Simulation summary

r2SCAN meta-GGA run on Cu₃CS₄ in I-42m, uniaxial [001] strain of +0.5% finished: strain energy E_s = 0.109 meV atom⁻¹, uniaxial normal stress (compression negative) = 0.381 GPa
r²SCAN+rVV10 run on IrGa₄Al in I4/mcm, ε_biax = -3.6% in the (001) plane, all other strains zero finished: strain energy E_s = 34.17 meV atom⁻¹, avg. in-plane stress (+ = tension) = -10.19 GPa
PET-OMAD-S (machine-learned potential) run on Sn6GeSi3 in R3m, -1.5% biaxial strain in the (0001) plane finished: strain energy E_s = 3.746 meV atom⁻¹, avg. in-plane stress (+ = tension) = -1.417 GPa
PET-MAD-S 1.6 (machine-learned potential) run on In₈NAs₇ in R3, sheared by +3% between the [1-100] and [0001] axes finished: strain energy E_s = 1.900 meV atom⁻¹, shear stress = 0.845 GPa
r2SCAN meta-GGA run on ZnPo in P6₃mc, +3% biaxial strain parallel to (0001) finished: strain energy E_s = 14.63 meV atom⁻¹, avg. in-plane stress (+ = tension) = 2.317 GPa
PET-MAD-S 1.6 (machine-learned potential) run on In₂Al₅As₆Sb in R3m, uniaxial [1-100] strain of -0.75% finished: strain energy E_s = 0.353 meV atom⁻¹, uniaxial normal stress (compression negative) = -0.623 GPa
EAM (force field) run on ordered W₀.₅Mo₀.₅ in Cmm2, ε_biax = +3% in the (001) plane, all other strains zero finished: strain energy E_s = 54.92 meV atom⁻¹, avg. in-plane stress (+ = tension) = 17.30 GPa
PET-MAD-S 1.6 (machine-learned potential) run on ordered Ta₀.₇₅Nb₀.₂₅ in Cmcm, sheared by +3.38% between the [001] and [100] axes finished: strain energy E_s = 2.395 meV atom⁻¹, shear stress = 1.307 GPa
PET-OMAD-S (machine-learned potential) run on ZrIr₂Au in P4/mmm, uniaxial [001] strain of -1% finished: strain energy E_s = 1.311 meV atom⁻¹, uniaxial normal stress (compression negative) = -2.661 GPa
rigid-ion Morse (force field) run on BaZnO2 in P3121, +2% uniaxial strain along [0001] finished: strain energy E_s = 1.280 meV atom⁻¹, uniaxial normal stress (compression negative) = 1.194 GPa
PET-OMat-S (machine-learned potential) run on CaNb2S6 in C2/m, -1% uniaxial strain along [100] finished: strain energy E_s = 0.412 meV atom⁻¹, uniaxial normal stress (compression negative) = -0.543 GPa
GGA-PBEsol run on BaTi₂O₅ in Pnma, [010] axis strained by +1.6%, remaining dimensions unchanged finished: strain energy E_s = 2.299 meV atom⁻¹, uniaxial normal stress (compression negative) = 3.730 GPa
MACE-MPA-0 (machine-learned potential) run on AgCd₂GaS₄ in Pmn2₁, -4.5% biaxial strain parallel to (001) finished: strain energy E_s = 28.75 meV atom⁻¹, avg. in-plane stress (+ = tension) = -4.256 GPa
HISS run on Ta4CrW3N4 in I4mm, -1.5% biaxial strain in the (001) plane (remark: doubtful) finished: strain energy E_s = 13.12 meV atom⁻¹
PET-MAD-S 1.6 (machine-learned potential) run on ZrNbO4 in R-3m, -1% uniaxial strain along [0001] finished: strain energy E_s = 0.648 meV atom⁻¹, uniaxial normal stress (compression negative) = -2.061 GPa
GGA-PBEsol run on ordered Si₀.₂Ge₀.₈ in R-3m, -2% biaxial strain parallel to (11-20) finished: strain energy E_s = 9.973 meV atom⁻¹, avg. in-plane stress (+ = tension) = -3.486 GPa
GGA-PBEsol run on ZnSnSb₂ in I-42d, uniaxial [110] strain of +1.6% finished: strain energy E_s = 1.555 meV atom⁻¹, uniaxial normal stress (compression negative) = 1.015 GPa
PET-OMat-S (machine-learned potential) run on Cr₂Mn in C2/m, +1.5% biaxial strain parallel to (010) finished: strain energy E_s = 5.360 meV atom⁻¹, avg. in-plane stress (+ = tension) = 4.841 GPa
MACE-MPA-0 (machine-learned potential) run on RbSeO2F in P21/m, -1.6% biaxial strain in the (001) plane finished: strain energy E_s = 1.494 meV atom⁻¹, avg. in-plane stress (+ = tension) = -0.693 GPa
r²SCAN+rVV10+SOC run on LiSc₂BiO₆ in R3, ε_biax = -2.25% in the (0001) plane, all other strains zero finished: strain energy E_s = 13.01 meV atom⁻¹, avg. in-plane stress (+ = tension) = -8.232 GPa
PET-MAD-S 1.6 (machine-learned potential) run on MgHfNi₄ in F-43m, -2.4% biaxial strain parallel to (001) finished: strain energy E_s = 12.62 meV atom⁻¹, avg. in-plane stress (+ = tension) = -6.808 GPa
MACE-MPA-0 (machine-learned potential) run on RhPd4Zn5 in P4/mmm, +2% uniaxial strain along [001] finished: strain energy E_s = 0.475 meV atom⁻¹, uniaxial normal stress (compression negative) = 0.477 GPa
GFN1-xTB (tight binding) run on ordered Zr₀.₂₅Ti₁.₇₅N in Amm2, uniaxial [100] strain of +2.4% finished: strain energy E_s = 4.894 meV atom⁻¹, uniaxial normal stress (compression negative) = 4.578 GPa
r2SCAN meta-GGA run on TiRh₄Zn₂Ge in P4/mmm, -2% biaxial strain parallel to (001) (remark: doubtful) finished: strain energy E_s = 7.153 meV atom⁻¹